| crystal | symmetry | system | theory | remark | density of states within about 0.2 eV of the Fermi energy [states/eV per atom] |
|---|---|---|---|---|---|
| CeO | Fm-3m | (001) surface, 12.3 Å film | HSE06 | - | 0.579 |
| YNiAl4Ge2 | No. 166 | (11-20)-oriented surface, 8.1 Å film | HSE06 | - | 0.329 |
| Ba5Mg4Ga | No. 123 | - | HSE06 | doubtful | 0.655 |
| Au5Sn4 | No. 87 | (001)-oriented surface, 4.1 Å film | r2SCAN | - | 0.445 |
| Cs2RbNbOF5 | No. 107 | (100)-oriented surface, 9.9 Å film | r2SCAN+D3(BJ)-ATM | doubtful: the average over energy may be far from the value at the Fermi level itself, and can even change the other way | 0.594 |
| Y4NbN5 | No. 79 | (100)-oriented surface, 11.2 Å film | PBEsol | - | 0.286 |
| MgRh3In2 | No. 164 | - | PBEsol | - | 0.244 |
| Sc2InN | No. 194 | (10-10)-oriented surface, 14.0 Å film | BEEF-vdW | - | 0.711 |